Simulation summary

| compound | symmetry | case | method | remark | result |
|---|---|---|---|---|---|
| LiCu2Si | Fm-3m | - | r2SCAN+rVV10 | - | density of states within about 0.2 eV of the Fermi energy 0.214 states/eV per atom; mean carrier speed at the Fermi energy 11.05 10⁵ m/s |
| W3TiCN3 | P4mm | - | HSE06 | - | density of states within about 0.2 eV of the Fermi energy 0.378 states/eV per atom |
| Pb5C4Ge | I-4m2 | +1% biaxial strain in the (001) plane, other dimensions held | TPSS | - | density of states within about 0.2 eV of the Fermi energy 0.136 states/eV per atom |
| NbCoGa2 | P4/mmm | on the lattice of VCoGa2 | WC | - | density of states within about 0.2 eV of the Fermi energy 0.497 states/eV per atom; mean carrier speed at the Fermi energy 4.041 10⁵ m/s; DOS spin polarization near EF 21.18 %; maximum atom-resolved spin moment 0.237 μ_B |
| W3TiC4 | Cmm2 | - | revTPSS | - | density of states within about 0.2 eV of the Fermi energy 0.616 states/eV per atom |
| LaPdGaSn | R3m | on the lattice of LaPdGaAl | optB88-vdW | - | density of states within about 0.2 eV of the Fermi energy 0.526 states/eV per atom; mean carrier speed at the Fermi energy 5.032 10⁵ m/s |
| Nb4Cu | Fmmm | on the lattice of Nb4Au | LDA | - | density of states within about 0.2 eV of the Fermi energy 0.986 states/eV per atom |
| Ti3Rh | Pm-3n | on the lattice of Ti3Au | HISS | - | density of states within about 0.2 eV of the Fermi energy 0.919 states/eV per atom |
| CdSe | P63/mmc | - | WC | - | density of states within about 0.2 eV of the Fermi energy 0.041 states/eV per atom |
| Ta2Ge | I4/mcm | - | r2SCAN | - | density of states within about 0.2 eV of the Fermi energy 0.560 states/eV per atom; Hill-averaged shear modulus GH 95.92 GPa; E_VRH 250.5 GPa; C11 318.4 GPa; C12 174.6 GPa; C13 167.9 GPa |
| AuCu4Ag | F-43m | - | PBEsol | - | density of states within about 0.2 eV of the Fermi energy 0.333 states/eV per atom |
| hexagonal WC | P-6m2 | +2.25% shear strain between [0001] and [11-20] | r2SCAN | - | density of states within about 0.2 eV of the Fermi energy 0.133 states/eV per atom; strain-induced change in total energy 5.205 meV atom⁻¹; shear stress τ 7.101 GPa |
| L12 TiCo3 | - | +1.2% biaxial strain in the (110) plane | LAK | doubtful | density of states within about 0.2 eV of the Fermi energy 0.676 states/eV per atom; mean carrier speed at the Fermi energy 2.962 10⁵ m/s; DOS spin polarization near EF -91.60 %; maximum atom-resolved spin moment 1.439 μ_B |
| InSe | F-43m | - | rVV10 | - | density of states within about 0.2 eV of the Fermi energy 0.612 states/eV per atom; mean carrier speed at the Fermi energy 4.713 10⁵ m/s; energy per atom referenced to the R3m structure 203.8 meV atom⁻¹ |
| LaCuIn3 | I4mm | - | LDA | - | density of states within about 0.2 eV of the Fermi energy 0.322 states/eV per atom |
| TaNbGe | Fmmm | +2% uniaxial strain along [001] | PBEsol | - | density of states within about 0.2 eV of the Fermi energy 0.682 states/eV per atom; strain-induced change in total energy 5.346 meV atom⁻¹; uniaxial stress (tension positive) 5.009 GPa |